DFT results

In3Al2P2As3 (Cm), (010) surface, 8.3 Å film / GGA-PBEsol / electron affinity 4.1 eV
VNbN2 (Cmc21), (110) surface, 11.8 Å film / GGA-PBE / DOS within ~0.2 eV of EF 0.504 states/eV per atom
BiSbSnTe4 (R3m), 2D sheet, 2-layer stack / r2SCAN+rVV10 (remark: doubtful) / ionization potential 5.0 eV
CN3Ti4 (P4/mmm), O substituting for N (O_{N}) (site 2 of 2), substituted fraction x = 1/12 / MACE-MPA-0 (machine-learned potential) / substitution energy -1.7 eV
NbO4V (I41md) / SevenNet-l3i5 (machine-learned potential) / G_VRH 64.68 GPa / isotropic Young's modulus in the Voigt–Reuss–Hill (VRH) scheme 175.1 GPa / elastic modulus C11 401.1 GPa / elastic modulus C12 44.40 GPa / elastic modulus C13 146.3 GPa / elastic modulus C33 321.9 GPa
GeScBiTe4 (I-4m2) / r2SCAN+SOC / heat of formation -0.5 eV/atom
HfSi3O8 (C2/m), N substituting for O (site 1 of 3), 12.5% N / HSE06@PBE (remark: doubtful) / computed widest DOS gap near the Fermi level EF 2.965 eV
Ag9AuIn2 (P4/mmm), Pt substituting for Ag (Pt_{Ag}) (site 3 of 4), dopant: Pt, 5.56% / GGA-PBEsol / lattice parameter a 4.114 angstrom / length of lattice vector c 12.23 angstrom / average bond length at the dopant site (12 nearest neighbors) 2.896 angstrom / change in average atomic volume -0.731 %
gallium monophosphide (GaP), film with its surfaces parallel to the (11-20) planes, about 8 Å thick, with nitrogen in place of the outermost phosphorus / GGA-PBEsol / ionization potential 5.2 eV
CsRbCl2 (P4/mmm) / GGA-PBEsol / crystallographic density Dx 3.776 g/cm3 / mean NN distance 3.457 angstrom / average distance from Rb to its 8 nearest neighbors 3.457 angstrom / average distance from Cs to its 8 nearest neighbors 3.457 angstrom
C8Hf2Nb3Ta3 (Cm), O substituting for C (O_{C}) (site 1 of 8), dopant: O, 12.5% / rev-vdW-DF2 / DOS within ~0.4 eV of EF 0.299 states/eV per atom
D03 CoFe3 / GGA-PBEsol / mean atomic volume 11 Å3/atom
CuAu-ordered AlAs2Ga (P-4m2), neutral native Al interstitial (Al_{i}), 32-atom supercell, elemental reference states / DFT-LDA / formation enthalpy 2.4 eV
InN2Sc (P3m1) / DFT-LDA / mean atomic volume 15 Å3/atom
In2Ga4SeS5 (Cm), sheet, 1 layer / PBE0@PBE / computed band gap 3.4 eV
(110)-oriented CsCl-type HfRu surface, thickness t = 9.1 Å / PW91+SOC / DOS within ~0.2 eV of EF 0.615 states/eV per atom
(11-20)-oriented ferroelectric lithium metaniobate surface, thickness t = 5.2 Å / vdW-DF2 (remark: doubtful: it includes the strain energy of another functional's geometry) / specific surface energy 1.0 J/m2
shandite-type In2Ni3S2, neutral In vacancy (V_{In}) (8-fold site), 28-atom supercell, elemental reference states / SevenNet-0 (machine-learned potential) / formation enthalpy 1.2 eV
Cu2Sb2Sr (P4/nmm), neutral native Sr interstitial (Sr_{i}), 30 atoms per supercell / GGA-PBE / DOS within ~0.4 eV of EF 0.270 states/eV per atom
(11-20)-oriented AlBNSb surface (P3m1), thickness t = 5.1 Å / PET-OMat-S (machine-learned potential) / specific surface energy 0.4 J/m2
AlCNb2 MAX phase / GGA-PBEsol / mean atomic volume 14 Å3/atom
SnGe3Si2N8 (Pm), Al substituting for Ge (site 1 of 3), 1 in 6 / PET-OMat-S (machine-learned potential) / substitution energy -1.6 eV
metallic silver (Ag) (R-3m), (10-11) surface plane, thickness t = 7.4 Å / GGA-PBEsol / specific surface energy 1.0 J/m2 [measured: Ag (Fm-3m): mean surface energy 1.14 J/m² (crystal-vapour)]
In3Ni2 (P-3m1), neutral In vacancy (V_{In}) (6-fold site), supercell of 30 atoms, under nickel-rich conditions / GGA-PBEsol (remark: doubtful) / formation enthalpy 1.7 eV